First-principles data

[r2SCAN+rVV10] NO/(2×1)-O/W(110) with half a monolayer of threefold-site O, non-dissociative adsorption, θ = 0.88 nm⁻²: shortest bond from adsorbate O to surface W = 2.04 Å, shortest bond from adsorbate N to surface W = 2.00 Å, largest change in N–O bond distance upon adsorption = 0.306 Å